Computed values

With r2SCAN+rVV10, we obtain for the reaction [C2H3O2]* + MoO2Cl2 → Cl* + [C2H3O2]MoO2Cl* at a full inhibitor layer of acetic acid (bound by AcOH → C2H3O2* + ½ H2; 7.6 per nm²) on clean (0001) facet of Ru (surface cell area 1.57 nm²) (remark: not checked against measurements; a lower path may exist; an unconfirmed saddle) an E<sub>TS</sub> relative to the separated reactants of 0.80 eV.

Calculations on the reaction SiH2(g) + CH3* → CH2(SiH3)* (insertion in a surface bond) at a surface Si atom on otherwise H-terminated 4H-SiC(0001) (H adsorbed on a neighbouring Si atom, 0.98 nm² slab cell) with RPBE//r2SCAN+rVV10 (remark: not checked against measurements; a structure isn't fully relaxed) yield an E<sub>TS</sub> relative to separated reactants of 0.81 eV.

With rev-vdW-DF2//r2SCAN+rVV10, we obtain for the reaction [C2H3O2]H* + HfCl4 → [C2H3O2]HfCl3* + HCl at a full inhibitor layer of acetic acid (bound by AcOH + OH* → C2H3O2* + H2O; 3.9 per nm²) on a-Ta<sub>2</sub>O<sub>5</sub> with a surface OH coverage of 4.7 per nm² (surface cell area 1.27 nm²) (remark: not checked against measurements; an unconfirmed saddle; one patch of a glass that a learned potential made; the slab has a lower form) an E<sub>TS</sub> relative to the separated reactants of -0.26 eV and an E<sub>TS</sub> − E<sub>IS</sub>, with the adsorbed state as initial state (IS) of 1.27 eV.

With rev-vdW-DF2//r2SCAN+rVV10, we obtain for the reaction O-[C2H5]* + MoCl5 → O-MoCl4* + [C2H5]Cl at a full inhibitor layer of iodoethane (bound by EtI + H* → C2H5* + HI; 4.5 per nm²) on a-Al<sub>2</sub>O<sub>3</sub> with a surface OH coverage of 7.2 per nm² (surface cell area 1.11 nm²) (remark: not checked against measurements; from a constrained structure, not a true saddle; one patch of a glass that a learned potential made; the slab has a lower form) an E<sub>TS</sub> relative to the separated reactants of 1.72 eV and an E<sub>TS</sub> − E<sub>IS</sub>, with the adsorbed state as initial state (IS) of 2.82 eV.

Calculations on the reaction O-[C3H9Si]* + Ru(EtCp)2 → O-Ru(EtCp)* + [C3H9Si]EtCp (Ru(EtCp)2 = bis(ethylcyclopentadienyl)ruthenium) at a full inhibitor layer of (dimethylamino)trimethylsilane (bound by SiMe3(NMe2) + H* → SiC3H9* + C2H7N; 3.4 per nm²), less one molecule per cell, on Si(100)-(2×1), with one OH and one H on each dimer, and every OH on the same side of the row (1.18 nm² cell) with optB88-vdW//r2SCAN+rVV10 (remark: not checked against measurements; from a constrained structure, not a true saddle) yield an E<sub>TS</sub> relative to the separated reactants of 3.64 eV and an E<sub>TS</sub> − E<sub>IS</sub>, with the adsorbed state as initial state (IS) of 4.90 eV.

Calculations on the reaction Si-CH3 + H2 → Si-H + CH4 of one molecule with one Si-CH3 bond in porous organosilicate glass (SiCOH) with two methyl groups to three Si (modelled as Si27C18O45H54) (at one 1.84 Å bond picked for a low transition state, with the attacked Si bonded to 3 O and 1 C, and the leaving C to 3 H and 1 Si at angles of 109°, 111° and 112° to the bond) with PBE0-D3(BJ) on r2SCAN+rVV10 geometries (remark: barely checked against measurements; the glass is a bond-switching model; other bonds change too; probably about 0.2 eV too low, to judge by coupled cluster on molecules) yield a saddle-point energy (isolated molecule + pristine glass taken as zero) of 2.92 eV and a barrier to reaction from the molecule's energetically most favourable state beside the bond of 3.01 eV.

Calculations on the reaction Hf(NMe2)4 → Hf(NMe2)3* + NMe2* (Hf(NMe2)4 = tetrakis(dimethylamido)hafnium) at a full inhibitor layer of 3-hexyne (bound by hexyne → C6H9* + ½ H2; 3.0 per nm²), less one molecule per cell, on bare Pt(111) (1.67 nm² cell) with rev-vdW-DF2//r2SCAN+rVV10 (remark: not checked against measurements; an unconfirmed saddle) yield an E<sub>TS</sub> relative to the separated reactants of 0.98 eV, an E<sub>TS</sub> − E<sub>IS</sub>, with the adsorbed state as initial state (IS) of 1.88 eV and a transition-state energy difference between the inhibited and uninhibited surfaces (inhibited − uninhibited, each at its best site) of 3.54 eV.

With optB88-vdW//r2SCAN+rVV10, we obtain for the reaction [C5H7O2]* + Mo(PhEt)2 → [C5H7O2]Mo(PhEt)* + PhEt (Mo(PhEt)2 = bis(ethylbenzene)molybdenum) at a full inhibitor layer of acetylacetone (enol) (bound by Hacac → C5H7O2* + ½ H2; 3.4 per nm²) on TiN (100), bare (surface cell area 1.78 nm²) (remark: not checked against measurements; a higher saddle may lie on the way; from a constrained structure, not a true saddle) an E<sub>TS</sub> relative to the separated reactants of 3.47 eV and an E<sub>TS</sub> − E<sub>IS</sub>, with the adsorbed state as initial state (IS) of 4.36 eV.